At the DFT-LDA level, TiVAl2(110) surface [P4/mmm, tetragonal] (5.8 Å film) shows an electron work function of 4.05 eV.
At the r2SCAN meta-GGA level, Mg2Au4CuSn(10-10) surface [R-3m, rhombohedral] (5.3 Å film) shows an electron work function of 4.55 eV.
At the r2SCAN meta-GGA level, a thin (110)-oriented layer of CoPt2Cu (about 8 Å thick, with Rh for the outermost Co) shows an electron work function of 5.17 eV.
At the DFT-LDA level, the (110) surface of Zr2Ni2In [Cmmm] (7.5 Å film) shows an electron work function of 3.86 eV.